r2SCAN+rVV10 gives Cu2ZnTiSe4 (space group I-4) a net magnetic moment μ of 0.00 μB per atom.

r2SCAN+U gives ecandrewsite (TiZnO3) a net magnetic moment μ of 0.00 μB per atom.

HSE06 predicts that tetragonal MnNi2Cu2F10 (space group P42/mnm) has a net magnetic moment μ of 0.00 μB per atom.

PBE gives orthorhombic VTi2Sc3Si3 (space group Pmmn) a net magnetic moment μ of 0.00 μB per atom.

PBE gives Li2BaTiS4 (space group I-42m) a net magnetic moment μ of 0.00 μB per atom.

HSE06 predicts that monoclinic MgZnC2N4 (space group C2/m) has a net magnetic moment μ of 0.00 μB per atom.

r²SCAN predicts that SrCe4O9 (space group I-4) has a net magnetic moment μ of 0.00 μB per atom.

r²SCAN gives orthorhombic Mn2Ba2As3F (space group Imm2) a net magnetic moment μ of 0.00 μB per atom.

r²SCAN gives triclinic ZnP2O6 (space group P1) a net magnetic moment μ of 0.00 μB per atom.

r²SCAN gives cubic SrN (space group Fm-3m) a net magnetic moment μ of 0.50 μB per atom.

r²SCAN gives LaCu4Zn2 (space group I4/mmm) a net magnetic moment μ of 0.00 μB per atom.

PBE predicts that monoclinic MoLiF4 (space group P2/c) has a net magnetic moment μ of 0.00 μB per atom.

r2SCANh gives tetragonal Lu2SeF4 (space group P42/mnm) a net magnetic moment μ of 0.00 μB per atom.

r²SCAN predicts that monoclinic NbThO4F (space group C2/c) has a net magnetic moment μ of 0.00 μB per atom.

r2SCAN+rVV10 predicts that hexagonal Zr2YTlS6 (space group P63/mcm) has a net magnetic moment μ of 0.00 μB per atom.

r²SCAN predicts that hexagonal YO3H3 (space group P63/m) has a net magnetic moment μ of 0.00 μB per atom.

PBE gives triclinic Be2C3N6H3(NH2) (space group P1) a net magnetic moment μ of 0.00 μB per atom.

Experimentally, Pd3Co (phase not stated) has a saturation moment per atom of 0.84 μB. PBE gives L12-ordered Pd3Co a net magnetic moment μ of 0.77 μB per atom.

r²SCAN gives monoclinic ScCa3BN4 (space group C2/m) a net magnetic moment μ of 0.00 μB per atom.

r2SCAN+rVV10 gives KFe3O6 (space group C2/m) a net magnetic moment μ of 0.00 μB per atom.

r²SCAN predicts that hexagonal ThCaF6 (space group P-6m2) has a net magnetic moment μ of 0.00 μB per atom.

r²SCAN gives monoclinic CuAcSe2 (space group P21/c) a net magnetic moment μ of 0.00 μB per atom.

r2SCAN+rVV10 gives CsFeScTe3 (space group Cmcm) a net magnetic moment μ of 0.00 μB per atom.

r²SCAN predicts that orthorhombic Cd3Hg2O5 (space group Cmcm) has a net magnetic moment μ of 0.00 μB per atom.

r2SCAN+U gives triclinic BiCoO5As (space group P-1) a net magnetic moment μ of 0.00 μB per atom.

r²SCAN predicts that trigonal Tm2Ba6S9 (space group P-31c) (remark: 4f moments left out) has a net magnetic moment μ of 0.00 μB per atom.

PBE gives orthorhombic Zn2AuPtLa2 (space group Pmc21) a net magnetic moment μ of 0.00 μB per atom.

r2SCAN+rVV10 gives rhombohedral InSiSe3 (space group R-3) a net magnetic moment μ of 0.00 μB per atom.

r2SCAN+rVV10 gives orthorhombic ThNiTe (space group Pnma) a net magnetic moment μ of 0.00 μB per atom.

r²SCAN gives tetragonal Pb3Ni2Lu12 (space group I4/mmm) a net magnetic moment μ of 0.00 μB per atom.

r²SCAN predicts that orthorhombic VMg2N3 (space group Cmcm) has a net magnetic moment μ of 0.00 μB per atom.

r²SCAN gives monoclinic Ba3O5C (space group C2/m) a net magnetic moment μ of 0.00 μB per atom.